Crystal, Symmetry, Case, Theory, Remark, Result
ZnNiY2, "P4/mmm, no. 123", -, rMS-RPBEl, doubtful, mean Fermi velocity 4.185 10⁵ m/s
RhYC2, "Amm2, no. 38", -, r²SCAN+D3(BJ)-ATM+SOC, doubtful, mean Fermi velocity 3.652 10⁵ m/s
RuLa2Ba, "R3m, no. 160", -, MS-B86bl, doubtful, mean Fermi velocity 2.675 10⁵ m/s
InPdNi2, "P4/mmm, no. 123", -, OFR2, doubtful, mean Fermi velocity 2.787 10⁵ m/s
CaAg2In, P4/mmm, -, vdW-DF-cx, doubtful, mean Fermi velocity 7.544 10⁵ m/s
AgPtIn2, "P4/mmm, no. 123", -, r²SCAN-L, doubtful, mean Fermi velocity 8.176 10⁵ m/s
SnAs, "P63/mmc, no. 194", -, LDA, doubtful, mean Fermi velocity 8.925 10⁵ m/s
Sn2AsS, "R-3m, no. 166", -, HISS, doubtful, mean Fermi velocity 7.747 10⁵ m/s
Hf2CuIr, Fm-3m, -, r²SCAN-L, doubtful, mean Fermi velocity 3.888 10⁵ m/s
InPtY2, "P4/mmm, no. 123", -, BLYP, doubtful, mean Fermi velocity 3.869 10⁵ m/s
NiRuW2, "Pmm2, no. 25", -, r2SCAN, -, mean Fermi velocity 3.631 10⁵ m/s
Al3Mg, "Pm-3m, no. 221", at the lattice parameters of MgGa3, PBEsol+SOC, doubtful, mean Fermi velocity 12.72 10⁵ m/s
GaAuLaMg, "F-43m, no. 216", -, LDA, -, mean Fermi velocity 6.621 10⁵ m/s
CuSn2, R-3m, on the lattice of AuSn2, LDA+SOC, doubtful, mean Fermi velocity 9.012 10⁵ m/s
TiSi, "P4/mmm, no. 123", at the lattice parameters of TiAl, MS2, -, mean Fermi velocity 4.573 10⁵ m/s
orthorhombic IrV, -, under uniaxial strain of -0.5% in the [100] direction, SG4, -, "mean Fermi velocity 2.705 10⁵ m/s; energy relative to the unstrained cell 0.264 meV/atom; uniaxial stress, positive in tension -1.434 GPa"